potassium interstitial in amorphous MgSiO3, E_F − E_VBM = E_g/2 / PBEsol on r2SCAN geometries (remark: not checked against measurements; a learned potential made the glass) / lowest-energy charge state 1 e
interstitial Sn in organosilicate glass (SiCOH) with a CH3/Si ratio of 2/3, E_F − E_VBM = E_g/2 / HSE06 on r2SCAN geometries (remark: not checked against measurements; the glass is a bond-switching model; a higher charge may be more stable; no lower charge was tried) / lowest-energy charge state 0.00 e
interstitial Cu atom in a-SiOₓ (x = 1.5), E_F − E_VBM = E_g/2 / DD-PBE0 on r2SCAN geometries (remark: not checked against measurements; the glass is a bond-switching model) / lowest-energy charge state 1 e
GaAs (F-43m), C on Ga's site at the As core of the 30° Shockley partial, Burgers vector 1/6⟨112⟩, line along ⟨110⟩, glide plane (111), core structure: glide set, with its core atoms paired along the line, one defect per 16.0 Å of line / HSE06 on r2SCAN geometries (remark: not checked against measurements) / ground-state charge of the core-segregated defect with E_F at the middle of the band gap 0.00 e / lowest-formation-energy charge state in the bulk crystal, E_F at midgap 1 e / charge transition level ε(+1/0) at the dislocation core, relative to the bulk VBM 0.64 eV / charge transition level ε(0/-1) at the dislocation core, relative to the bulk VBM 0.74 eV / charge transition level ε(+1/0) in the bulk, relative to the VBM 1.20 eV / charge transition level ε(0/-1) in the bulk, relative to the VBM 1.21 eV